(100) TiSe surface (Pnma), 12.8 Å thick film by PET-OMat-S (machine-learned potential) -> surface energy 1.44 J/m2
(11-20) PbCdSSe surface (R3m), 4.0 Å thick film by PBE (remark: doubtful: it includes the strain energy of another functional's geometry) -> surface energy 0.06 J/m2
(100) ThSbTe surface (P4/nmm), 6.6 Å thick film by r²SCAN -> surface energy 0.84 J/m2
(11-20) MnFe₂Co surface (P3m1), 3.7 Å thick film by PBE (remark: doubtful: it includes the strain energy of another functional's geometry) -> surface energy 3.83 J/m2